First-principles data

When CuAu-ordered AsGa2P [P-4m2] ((001) in-plane biaxial strain of -1%) is calculated with DFT-PBEsol, the strain energy per atom is 1.862 meV atom⁻¹ and the average in-plane stress (σ_xx + σ_yy)/2 (tensile > 0) is -1.328 GPa.
We ran PET-OMat-S+D3(BJ) (machine-learned potential) on triclinic C16H11ClO [P1] ([010] axis strained uniaxially by +2.25%) and found that its strain energy per atom is 0.165 meV atom⁻¹ and its uniaxial normal stress (compression negative) is 0.159 GPa.